First-principles data

Formula  Case  Functional  Remark  E_a (from the adsorbed state) [eV]  ΔE‡ relative to separated reactants [eV]  Activation barrier for the reverse reaction, starting from the adsorbed products [eV]
hydroxylated α-cristobalite SiO2(101) (single silanols, 4.9 OH/nm²)  reaction O-AlH2(NMe3)* + H2O → O-AlH(OH)(NMe3)* + H2 (co-reactant's ligand exchange; following O-H* + AlH3(NMe3) → O-AlH2(NMe3)* + H2; the grafted Al is bonded to one O of the surface), slab area 1.63 nm² per cell  RPBE//r²SCAN+rVV10  r2SCAN+rVV10 missed its lab check on barriers; a higher saddle may lie on the way  0.72  0.32  1.48